orthorhombic F6InTl (Pmn21)
functional: HSE06
n-type DOS effective mass md* at the HSE06 level: 0.39 m0
HSE06 Fermi surface complexity factor for electrons: 1
HSE06 conduction-band effective mass in the light-mass direction: 0.39 m0
maximum eigenvalue of the electron effective mass tensor at the HSE06 level: 0.40 m0
smallest HSE06 direct gap between the first and second conduction bands near the band edge: 2.65 eV
assured electron complexity factor (HSE06): 1

orthorhombic AsCdSb (I212121)
functional: r2SCAN
formation enthalpy: -0.11 eV/atom

orthorhombic O8SrTa4 (Pmm2)
functional: r2SCAN, for the best-conducting or the mean polarisation
remark: above a zero of ε1 at 1.05 eV that is too damped to count
lowest plasmon energy for the most conductive or the average polarisation: 15.09 eV

trigonal InLiS2 (P3m1)
functional: r2SCAN with the gap of HSE06, with independent particles
maximum principal long-wavelength index of refraction: 2.37
WDD single-effective-oscillator energy Eo: 6.4 eV

monoclinic In14O15(31-1) (Cm)
functional: r2SCAN
surface energy per unit area: 0.70 J m⁻²

tetragonal LaSSn(110) (P4/nmm)
functional: r2SCAN+rVV10
surface energy per unit area: 0.79 J m⁻²

tetragonal As2Se3Zn6 (I-4m2)
functional: r2SCAN+rVV10
rigidity modulus: 32 GPa
modulus of elasticity in tension: 84 GPa

LiScMo3O8 (P63mc), (10-10) surface
functional: r2SCAN+U
ionization energy: 4.86 eV

tetragonal La4O7S3Si2 (I41/amd)
functional: an optimally tuned hybrid (PBE-based, with a spin-orbit correction)
calculated difference between the minimum direct gap and the fundamental gap with the optimally tuned hybrid functional: 0.00 eV

NaLa8LuSi6O26 (P3)
functional: r2SCAN
magnetic moment: 0.00 μB/atom

orthorhombic AlGe8Sb(010) (Imm2)
functional: r2SCAN+rVV10
work function: 4.75 eV

triclinic Cs3InSb2 (P-1)
functional: r2SCAN+rVV10
magnetic moment: 0.00 μB/atom

KPo4Te3 (Pm-3m)
functional: PBEsol
calculated band gap: 0.00 eV

BaSiI (I-4)
functional: r2SCAN
formation enthalpy: -1.22 eV/atom

α-CN2Sr (Pnma)
functional: r2SCAN
κL along the highest-κ direction at room temperature (r2SCAN, BTE): 6.26 W/m·K

rhombohedral SSc2Se2(0001) (R-3m)
functional: r2SCAN+rVV10
surface energy per unit area: 0.15 J m⁻²